First-principles data

SiOCH model surface of methylated a-SiO2 (2.8 Si-CH3/nm², 1.4 OH/nm²), full inhibitor layer of methanesulfonic acid (bound by MeSO3H + OH* → CH3SO3* + H2O), inhibitor coverage 0.7 nm⁻² (molecules), 1.45 nm² cell by r²SCAN+rVV10 (remark: another form might fill its gaps; one patch of a glass that a learned potential made; the slab may have a lower form) → fractional coverage based on van der Waals radii 0.16, widest opening diameter 11.2 angstrom, mean vertical distance from the surface to the molecules' topmost atoms 2.0 angstrom
clean (110) facet of W, inhibitor layer of trimethoxy(propyl)silane (bound by Si(nPr)(OMe)3 → SiC5H13O2* + CH2O* + ½ H2), inhibitor coverage 0.7 nm⁻² (molecules), 1.48 nm² cell by r²SCAN+rVV10 → fractional coverage based on van der Waals radii 0.41, widest opening diameter 6.6 angstrom, mean vertical distance from the surface to the molecules' topmost atoms 4.9 angstrom
bare Mo(110), inhibitor layer of diethyl sulfide (bound by Et2S → C2H5S* + C2H5*), 1.54 nm² cell, 0.7 molecules per nm² by r²SCAN+rVV10 → fractional coverage based on van der Waals radii 0.24, widest opening diameter 8.1 angstrom, mean vertical distance from the surface to the molecules' topmost atoms 5.1 angstrom